crystal	system	theory	remark	effective phonon energy at charge +2, +2/+1 configuration coordinate [meV]	dimensionless Huang–Rhys coupling constant S for the defect relaxing in charge state +1 from its charge +2 geometry	effective phonon energy at charge +1, +2/+1 configuration coordinate [meV]
α-quartz GeO2	S incorporated on the O sublattice, total magnetic moment 0 μB for q = +2 and 1 μB for q = +1, metastable configuration at q = +2	DFT-r2SCAN	the same atoms are lower as another defect; one vibration describes it poorly; such values missed their lab check	31	180	15